Crystal	Case	Functional	Remark	Result
pristine TiN(100)	reaction RuO4 → RuO4* (between the inhibitors) at a full inhibitor layer of 1-hexyne (bound by BuCCH → C6H9* + ½ H2; 5.6 per nm²), surface cell area 1.78 nm²	rev-vdW-DF2//r2SCAN+rVV10	not checked against measurements; the inhibitors move aside, over an unknown barrier; the top may be a constrained point on the way into the layer	saddle-point energy relative to the isolated reactants -0.34 eV
disordered RuO$_{2}$ layer on Ru(0001), with 3.8 OH per nm² (a model of ruthenium's native oxide)	reaction MoCl5 → MoCl4* + Cl* at a full inhibitor layer of aniline (bound by aniline + OH* → C6H6N* + H2O; 3.8 per nm²), less one molecule per cell,, surface cell area 1.57 nm²	rev-vdW-DF2//r2SCAN+rVV10	not checked against measurements; from a constrained structure, not a true saddle; its electronic state is in doubt; one patch of a glass that a learned potential made	saddle-point energy relative to the isolated reactants -1.92 eV; shift of the transition-state energy by the inhibitor, inhibited less uninhibited surface, each at its best site -0.17 eV